Simulation summary

Within LAK on r2SCAN geometries, a Ga atom (bonded to 4 O at 1.80 to 1.94 Å) in amorphous InGaZnO4 quenched at 3 K/ps (defect-free, melt-quenched sample 2) (remark: such values missed their lab check; a learned potential made the glass) is found to have a ⁷¹Ga quadrupole coupling constant (C_Q) of 18.7 MHz.